Simulation summary

1. Ni(NH3)6(I3)2 [C2/c]: r²SCAN+U+rVV10 magnetic moment per atom 0.00 Bohr magnetons per atom
2. Rb2Li2PuSe4 [C2/m]: r²SCAN+rVV10 magnetic moment per atom 0.00 Bohr magnetons per atom
3. Mn3F8·12H2O [P-1]: r²SCAN+U+rVV10 magnetic moment per atom 0.28 Bohr magnetons per atom
4. La6PdAu2N [P21/c]: DFT (r2SCAN) magnetic moment per atom 0.05 Bohr magnetons per atom
5. Cs8PaO6 [R-3]: r²SCAN+rVV10 magnetic moment per atom 0.05 Bohr magnetons per atom
6. Ca2Mn2Zn15 [R-3m]: DFT (r2SCAN) magnetic moment per atom 0.00 Bohr magnetons per atom
7. Zr2Mn3Ge [C2/m]: DFT (r2SCAN) magnetic moment per atom 0.28 Bohr magnetons per atom
8. Ba28Al11 [Imm2]: DFT (r2SCAN) magnetic moment per atom 0.04 Bohr magnetons per atom
9. SrCoI4 [I41/amd]: r²SCAN+U+rVV10 magnetic moment per atom 0.00 Bohr magnetons per atom
10. Li2AgCrF8 [Cmmm]: r²SCAN+U magnetic moment per atom 0.00 Bohr magnetons per atom
11. Na2CoSe2 [Ibam]: DFT (r2SCAN) magnetic moment per atom 0.00 Bohr magnetons per atom
12. Li7PuO6 [R3]: DFT (r2SCAN) magnetic moment per atom 0.21 Bohr magnetons per atom
13. Nb2Ni3Si [P63/mmc]: DFT (r2SCAN) magnetic moment per atom 0.51 Bohr magnetons per atom
14. Ag2Ni2TeO6 [C2/m]: r²SCAN+U magnetic moment per atom 0.00 Bohr magnetons per atom
15. Fe3Co2 [P4/mmm]: DFT (r2SCAN) magnetic moment per atom 2.43 Bohr magnetons per atom
16. Cr2CoRu [Immm]: DFT (r2SCAN) magnetic moment per atom 0.00 Bohr magnetons per atom